{"compound": "hexagonal close-packed magnesium", "system": "+3% (0001) biaxial strain", "method": "r2SCAN", "remark": "doubtful", "strain energy [meV per atom]": 10.10}
{"compound": "alpha-magnesium antimonide", "system": "uniaxial strain ε = -1% along [112̄0]", "method": "PBEsol", "strain energy [meV per atom]": 0.429, "σ_uniaxial (tensile > 0) [GPa]": -0.531}
{"compound": "indium nitride", "system": "uniaxial strain ε = +3.6% along [112̄0]", "method": "PET-MAD-S 1.6 (machine-learned potential)", "strain energy [meV per atom]": 9.003, "σ_uniaxial (tensile > 0) [GPa]": 5.219}
{"compound": "B₂NP", "space_group": "P4̄m2, no. 115", "system": "ε = +4.5% along [001], all other strain components zero", "method": "optB88-vdW", "strain energy [meV per atom]": 26.41, "σ_uniaxial (tensile > 0) [GPa]": 20.48}
{"compound": "ordered Mg₀.₅Zn₀.₅Se", "space_group": "R3̄m, no. 166", "system": "shear strain of +3.38% between the [112̄0] and [0001] directions", "method": "SevenNet-l3i5 (machine-learned potential)", "strain energy [meV per atom]": 0.848, "σ_shear [GPa]": 0.455}
{"compound": "Nowotny–Juza lithium zinc arsenide", "system": "-1% (001) biaxial strain", "method": "LDA", "strain energy [meV per atom]": 1.433, "mean in-plane stress (negative in compression) [GPa]": -1.373}
{"compound": "cubic BAs", "space_group": "F-43m", "system": "+2.4% biaxial strain in the (110) plane", "method": "AM05", "strain energy [meV per atom]": 16.60, "mean in-plane stress (negative in compression) [GPa]": 7.869}
{"compound": "B1 magnesium selenide", "system": "shear strain of +5.4% between the [110] and [001] directions", "method": "SevenNet-l3i5 (machine-learned potential)", "strain energy [meV per atom]": 7.054, "σ_shear [GPa]": 2.027}